Computed values

At the r2SCAN+rVV10 on rescaled rev-vdW-DF2 geometries level, Ti substituting for one Si atom at a depth of 0.5 Å in Si-terminated tetragonal MoSi2(112) (relaxed Ti position: off-site) (remark: the same calculation in rev-vdW-DF2 missed its lab check on pure metals) shows a substitution energy (Ti taken from solid Ti, Si returned to solid Si) of 0.08 eV and a segregation energy (from the like site 4.4 Å deep, negative if this site is favored) of -0.50 eV.

According to RPBE on rescaled rev-vdW-DF2 geometries, Ti-substituted Ir(111) (one host atom replaced in the top layer) (remark: the same calculation in rev-vdW-DF2 missed its lab check on pure metals) has a substitution energy (Ti taken from solid Ti, Ir returned to solid Ir) of -2.30 eV and a segregation energy (from the like site 4.4 Å deep, negative if this site is favored) of 0.30 eV.

At the RPBE on rescaled rev-vdW-DF2 geometries level, In in place of one Si atom 4.5 Å below the Si-terminated IrSi(011) surface (axes b < a < c) (remark: the same calculation in rev-vdW-DF2 missed its lab check on pure metals; a whole plane shifted sideways, so it may depend on the slab's size) shows a substitution energy (In taken from gaseous InH3 minus 3/2 H2, Si returned to solid Si) of 0.42 eV.

According to RPBE on rescaled rev-vdW-DF2 geometries, one sulfur atom incorporated on the silicon sublattice of CoSi at 3.0 Å below the Co/Si-terminated (100) face (remark: the same calculation in rev-vdW-DF2 missed its lab check on pure metals; the clean slab may be magnetic) has a substitution energy (S taken from gaseous H2S minus H2, Si returned to solid Si) of 2.31 eV.

According to r2SCAN meta-GGA, Al on Ta's site in amorphous TaB2 (mean over sites) (remark: not checked against measurements; a learned potential made the glass) has a substitution energy (against bulk Al and bulk Ta) of 1.68 eV.

At the r2SCAN+rVV10 on rescaled rev-vdW-DF2 geometries level, Ru substituting for one Si atom at a depth of 0.4 Å in Si-terminated ZrSi2(021) (axes c < a < b, Ru relaxes off the site) (remark: the same calculation in rev-vdW-DF2 missed its lab check on pure metals) shows a substitution energy (Ru taken from solid Ru, Si returned to solid Si) of -0.50 eV and a segregation energy (from the like site 5.3 Å deep, negative if this site is favored) of -1.46 eV.

According to RPBE on rescaled rev-vdW-DF2 geometries, N-substituted Al(111) (one host atom replaced in the top layer) (relaxed N position: off-site) (remark: the same calculation in rev-vdW-DF2 missed its lab check on pure metals; in this small cell a structure with slid planes lies lower) has a substitution energy (N taken from gaseous NH3 minus 3/2 H2, Al returned to solid Al) of 1.42 eV and a segregation energy (from the like site 4.7 Å deep, negative if this site is favored) of -0.01 eV.

At the r2SCAN+rVV10 on rescaled rev-vdW-DF2 geometries level, a single Ti-for-Al substitution 2.2 Å under the mixed Al–Rh termination of RhAl(110) (remark: the same calculation in rev-vdW-DF2 missed its lab check on pure metals) shows a substitution energy (Ti taken from solid Ti, Al returned to solid Al) of 0.12 eV and a segregation energy (from the like site 4.3 Å deep, negative if this site is favored) of -0.25 eV.